initial complex of TaHI4 with BH3 on the gas-phase ligand-exchange pathway to TaH2I3 + BH2I, singlet / PW6B95-D3(BJ)//ωB97X-D3(BJ) (remark: not checked against measurements) / 298 K enthalpy referenced to the isolated reactants -151.5 kJ mol⁻¹
hydroxyl-covered β-Ga2O3(010) surface bearing 5.8 terminal and 5.8 bridging OH groups nm⁻², reaction O-H* + GaBr3 → O-GaBr2* + HBr (first ligand exchange), 1.37 nm² cell / transition-state theory on ωB97M-V//r2SCAN+rVV10 (remark: r2SCAN+rVV10 missed its lab check on barriers; a lower path may exist; the products lie above the transition state; the saddle may be that of another motion; this method's largest rise lies between other states) / log10 k (s⁻¹) for barrier crossing starting from an intermediate, 100 °C 4.6 / log10 k (s⁻¹) for barrier crossing starting from an intermediate, 200 °C 6.6 / log10 k (s⁻¹) for barrier crossing starting from an intermediate, 300 °C 7.9 / log10 k (s⁻¹) for barrier crossing starting from an intermediate, 400 °C 8.8
gaseous Co(tBu-dad)2⁺, triplet, cation of: bis(1,4-di-tert-butyl-1,4-diazabutadiene)cobalt / ωB97X-D3(BJ) / shortest Co–N bond length (central atom to ligand) 1.960 Å / center-to-ligand d_max(Co–N) 2.093 Å / narrowest N–Co–N angle 81 degrees / maximum bond angle θ(N-Co-N) 125 degrees
amorphous indium gallium zinc oxide with an atomic ratio of In:Ga:Zn = 2:1:3, O atom (bonded to 1 In, 1 Ga and 2 Zn at 1.92 to 2.17 Å), defect-free, quenched sample 6 / DFT-r2SCAN (remark: such values missed their lab check; a learned potential made the glass) / ¹⁷O quadrupole coupling C_Q (eQV_zz/h) -2.45 MHz / asymmetry parameter of the nuclear quadrupole interaction 0.58
bare TiN(100) surface, Ta atom (bonded to 5 F, and to N of the surface) of intact adsorbed TaF5, coverage 0.86 per nm² / RPBE ΔSCF on r2SCAN+rVV10 geometries (remark: its lab check passed, but had no case like this; its calibration, in a metal, may not carry over; less sure for a transition metal in a compound) / Ta 4f7/2 binding energy (referenced to the Fermi level, calibrated to one measured line) 25.46 eV
otherwise H-covered diamond(111), reaction SiH2(g) → SiH2* (addition to dangling bonds; the Si atom bridges the two sites) at two neighbouring top atoms (bare C and bare C), 0.88 nm² cell / r2SCAN+rVV10 / TS bond distance Si-C, shorter of the two bonds formed in the reaction 1.93 Å / TS bond distance Si-C, longer of the two bonds formed in the reaction 3.00 Å / lower bound on the imaginary vibrational wavenumber of the transition state 450 cm⁻¹
Ca-Hf co-doped wurtzite AlN with 16.7% Ca and 16.7% Hf on the cation sites, (0001) film at +3% biaxial strain, one quasi-random Al32Ca8Hf8N48 cell, lowest unconstrained path found for polarization reversal in 48 formula units / DFT (LDA) (remark: not checked against measurements) / activation barrier for ferroelectric switching 32.2 meV per formula unit
gas-phase dissociation NbCl4(NEtMe)⁻ → NbCl4⁻ + NEtMe / ωB97M-V//ωB97X-D3(BJ) (remark: not checked against measurements) / ΔE_diss(0 K) 2.46 eV